Computed values

At the harmonic transition-state theory on RPBE//rev-vdW-DF2 level, the surface reaction HCOOH_ads → COOH_ads + H_ads on Ru(0001) with 5.9 × 10¹⁴ cm⁻² of preadsorbed CH3 (slab area 1.02 × 10⁻¹⁴ cm² per cell) (remark: any barrier to entering the layer is left out) shows a log10 of the reaction probability per collision from the gas (300 °C, if the layer doesn't block it) of -10.6. At the harmonic transition-state theory on optB88-vdW//rev-vdW-DF2 level, *MoO2Cl2 → *MoO2Cl + *Cl on Mo(321) predosed with silicon to 5.4 atoms nm⁻² (slab area 1.11 × 10⁻¹⁴ cm² per cell) (remark: the same calculation in rev-vdW-DF2 missed its lab check on clean surfaces' barriers; the barrier may be too high, as the path starts above the reactants' lowest state; may be too fast, as any rise to the separated fragments isn't counted) shows a log10 of the reaction probability per collision from the gas (300 °C) of 0.0. According to harmonic transition-state theory on optB88-vdW//rev-vdW-DF2, *HCN → *CH + *N on Ir(111) predosed with nitrogen to 3.9 atoms nm⁻² (slab area 1.03 × 10⁻¹⁴ cm² per cell) (remark: the same calculation in rev-vdW-DF2 missed its lab check on clean surfaces' barriers; the barrier may be too high, as the path starts above the reactants' lowest state; the layer rearranges into a higher form than its reference, and a lower one may exist; any barrier to entering the layer is left out) has a log10 of the reaction probability per collision from the gas (300 °C, if the layer doesn't block it) of -8.0. According to harmonic transition-state theory on optB88-vdW//rev-vdW-DF2, the reaction RuO4* → RuO3* + O* on Ru/Si-terminated CsCl-type RuSi(110) precovered with 14.4 Si per nm² (0.97 nm² cell) (remark: the same calculation in rev-vdW-DF2 missed its lab check on clean surfaces' barriers; the surface itself rearranges; the barrier may be far too high, as the top wasn't joined to the reactant; no saddle, as the path falls straight to the products; may be too fast, as any rise to the separated fragments isn't counted; further bonds break past the saddle) has a log10 of the reaction probability per collision from the gas (300 °C) of 0.0. At the harmonic transition-state theory on r2SCAN+rVV10//rev-vdW-DF2 level, the reaction O2* → 2 O* on Rh(211) precovered with 5.6 Cl per nm² (1.07 nm² cell) (remark: the same calculation in rev-vdW-DF2 missed its lab check on clean surfaces' barriers; any barrier to entering the layer is left out; the saddle is mainly another motion than the bond's breaking; the slab's lower magnetic state isn't used) shows a log10 of the reaction probability per collision from the gas (300 °C, if the layer doesn't block it) of 0.0. According to harmonic transition-state theory on r2SCAN+rVV10//rev-vdW-DF2, bond scission in Al(CH3)2Cl* forming Al(CH3)2* + Cl* on Al-terminated θ-CuAl2(001) after preadsorption of 6.8 I atoms nm⁻² (slab area 1.46 × 10⁻¹⁴ cm² per cell) (remark: the same calculation in rev-vdW-DF2 missed its lab check on clean surfaces' barriers; the saddle has no imaginary mode on a rigid slab; the surface itself rearranges; any barrier to entering the layer is left out; may be too fast, as any rise to the separated fragments isn't counted) has a log10 of the reaction probability per collision from the gas (300 °C, if the layer doesn't block it) of -7.4. At the harmonic transition-state theory on optB88-vdW//rev-vdW-DF2 level, the reaction SiCl4* → SiCl3* + Cl* on Si-terminated CoSi2(111) precovered with 6.3 CH2CHCH2 per nm² (1.12 nm² cell) (remark: the same calculation in rev-vdW-DF2 missed its lab check on clean surfaces' barriers; the barrier may be too high, as the path starts above the reactants' lowest state; the surface itself rearranges; the layer rearranges into a higher form than its reference, and a lower one may exist; the search may have missed a lower arrangement of the layer; the barrier may be too low, as DFT didn't follow the whole path; may be too fast, as any rise to the separated fragments isn't counted) shows a log10 of the reaction probability per collision from the gas (300 °C, if the layer doesn't block it) of -18.0. According to harmonic transition-state theory on RPBE//rev-vdW-DF2, NiCl2(ads) → NiCl(ads) + Cl(ads) on Ni-terminated δ-Ni2Si(100) (axes b < a < c), O-precovered at 9.6 nm⁻² (slab area 1.05 × 10⁻¹⁴ cm² per cell) (remark: the layer has a lower arrangement that the search missed; the barrier may be too high, as the path starts above the reactants' lowest state; the surface itself rearranges; the layer rearranges into a higher form than its reference, and a lower one may exist; may include a further rebuilding of the surface; the saddle is mainly another motion than the bond's breaking) has a log10 of the reaction probability per collision from the gas (300 °C, if the layer doesn't block it) of 0.0.